Formula, Space group, Functional, ρλ figure of merit along the worst transport axis [×10⁻¹⁶ Ω m²]
La2Al3Si, Pmm2, r2SCAN, 32.1
TaIr4Al3, P4/mmm, r2SCAN, 18.4
La3Rh2Ga9, Immm, r2SCAN, 32.7
Ta2WRh9, P4/mmm, r2SCAN, 12.9